Calculated properties

Q: What does transition-state theory on HSE06-D3(BJ)//r2SCAN+rVV10 give for the reaction O-H* + Ru(tmm)(CO)3 → O-Ru(CO)3(tmm·H)* (Ru(tmm)(CO)3 = tricarbonyl(trimethylenemethane)ruthenium) at a full inhibitor layer of bis(dimethylamino)dimethylsilane (bound by SiMe2(NMe2)2 + H* → SiC4H12N* + C2H7N; 1.8 per nm²), less one molecule per cell, on a-Al2O3 with an OH site density of 7.2 sites/nm² (1.11 nm² cell, gas at 10 Pa) (remark: not checked against measurements; no saddle was found; one patch of a glass that a learned potential made; the product can fall back, so it assumes a further step that takes 1 s; the products lie above the transition state; the slab has a lower form; with estimated vibrations)?
A: The log10(r_net / s⁻¹) per site at 150 °C, competing reactions neglected is -14.3, the log10(r_net / s⁻¹) per site at 250 °C, competing reactions neglected is -14.3 and the log10(r_net / s⁻¹) per site at 350 °C, competing reactions neglected is -14.3.

Q: What does transition-state theory on HSE06-D3(BJ)//r2SCAN+rVV10 give for the reaction O-H* + MoOCl4 → O-MoOCl3* + HCl at a full inhibitor layer of bis(dimethylamino)dimethylsilane (bound by SiMe2(NMe2)2 + H* → SiC4H12N* + C2H7N; 2.1 per nm²), less one molecule per cell, on a-SiO2 with an OH site density of 4.1 sites/nm² (1.45 nm² cell, gas at 10 Pa) (remark: not checked against measurements; its electronic state is in doubt; one patch of a glass that a learned potential made; the adsorbed precursor is ionized, so this holds only at about one per cell; the reference layer relaxed to a lower form; the slab has a lower form; with estimated vibrations)?
A: The log10(r_net / s⁻¹) per site at 250 °C, competing reactions neglected is -1.9, the log10(r_net / s⁻¹) per site at 400 °C, competing reactions neglected is -1.5 and the log10(r_net / s⁻¹) per site at 550 °C, competing reactions neglected is -1.1.